* BaGeTeO₆ (space group #149): AFQMC on cohesion (against r2SCAN) change in cohesive energy on going from DFT to auxiliary-field QMC -0.02 eV per atom